{"compound": "otherwise H-saturated Si(001)(2×1)", "system": "reaction Si2H6(g) → Si2H5* + H* (dissociative adsorption) at the two atoms of one dimer (bare Si and bare Si), 2.36 nm² simulation cell", "method": "HSE06-D3(BJ)//r²SCAN+rVV10 with a ωB97M-V cluster correction", "remark": "not checked against measurements", "adsorption energy of the reactant before it reacts (negative values mean binding) [eV]": -0.57, "ΔE_rxn from the separated reactants to the product [eV]": -2.62}